First-principles data

compound & symmetry & system & method & remark & result \\
\hline
L12 Pt$_{3}$Sn & Pm$\bar{3}$m & rhenium atom occupying a tin lattice site, 1 in every 8 substituted & OFR2 & doubtful & net spin moment of the cell 2.175 μB \\
half-Heusler TiPtGe & F-43m & Sc substituting for Ge, 1 in 8 & HSE06 & - & calculated widest gap near the Fermi level 0.716 eV; net spin moment of the cell 1 μB; largest spin moment on one atom 0.493 μB \\
BiSb2GaSe6 & Cm & sheet, 2 layers & LDA & doubtful & electron affinity 5.28 eV \\
W$_{2}$MoS$_{4}$Te$_{2}$ & - & two-dimensional (2D) nanosheet & vdW-DF3-opt2 & - & calculated widest gap near the Fermi level 1.318 eV; calculated gap between filled and empty levels 1.318 eV \\
Ti$_{5}$VGa$_{6}$ & Immm & - & PBEsol & - & elastic Debye temperature 465.7 K \\
Fe$_{3}$Al$_{2}$Si$_{3}$ & P$\bar{1}$ & Sn atom occupying a Si lattice site (Sn$_{\mathrm{Si}}$) (6-fold site), 1 in 12 & AM05 & doubtful: it includes the strain energy of another functional's geometry & substitution energy 1.78 eV \\
BaRu$_{2}$O$_{8}$ & C2/m & (110) face, 4.7 Å film & PBEsol+DMFT & - & largest lasting moment of a d shell in the paramagnet 0.552 μB; largest instantaneous moment of a d shell 1.720 μB; mass enhancement of the quasiparticles 1.465 \\
BaAgBiSe$_{3}$ & P2$_{1}$/m & (010) face, 6.4 Å film & HISS & - & electron affinity 3.41 eV \\
Sc$_{5}$PdGa$_{4}$ & P4/mmm & - & PBEsol & - & density of states within about 0.4 eV of the Fermi level 0.557 states/eV per atom \\
Ca$_{3}$Ga$_{2}$P$_{4}$ & C2/c & - & SCAN+rVV10 & - & electron effective mass 0.41 electron masses \\
LaZn$_{2}$As$_{2}$ & P$\bar{3}$m1 & (10$\bar{1}$1) face, 9.7 Å film & r²SCAN & - & mean distance to the nearest neighbour 2.582 Å; distance between the film's outermost nuclei 7.225 Å; shortest distance between two atoms 2.392 Å \\
Ti$_{3}$Ge$_{2}$ & P4/mbm & (100) face, 10.1 Å film & MS0 & - & density of states within about 0.2 eV of the Fermi level 0.995 states/eV per atom \\